Simulation summary

Q: What does HSE06 give for Hf_Al in CuAu-ordered Ga₀.₅Al₀.₅As (an ordered alloy)?
A: The nearest-neighbor Hf-As distance (charge state +1) is 2.59 Å and the displacement of Hf from the lattice site in charge state +1 is 0.02 Å.